## Cu₂GeO₃ (Cc, No. 9), (010)-oriented surface
the study of adsorption in HSE06+D4 (starting from r2SCAN's structures) results
HSE06-D4 adsorption energy of OH: 0.59 eV

## Y₇IrPd₄₀Sn₈ (I4/mmm, No. 139)
r2SCAN meta-GGA results
total magnetic moment per atom: 0.00 μ_B/atom

## Cd₄GeS₆ (cadmium thiogermanate) (Cc, No. 9)
r2SCAN+rVV10 results
B0: 44 GPa

## SrBe₂P₂ (I4/mmm, No. 139)
HSE06 hybrid DFT results
ΔHf: -0.81 eV atom⁻¹